Simulation summary

compound, case, functional, remark, Bader atomic charge q(Pt) in the electronic ground state [e], q_Bader(Pt) with the core hole (hole charge included) [e]
bare Pt(111), "surface Pt atom (bonded to 9 Pt, and to C and Mo of the adsorbate; 0.1 Å above the adsorbate-free surface's top heavy atom; one of 2 alike) beside reacted Mo(CO)6 (split into C5MoO5 (on Pt) and CO (on Pt)), coverage 0.94 per nm²", r2SCAN on r2SCAN+rVV10 geometries, other products may be lower, -0.10, -0.04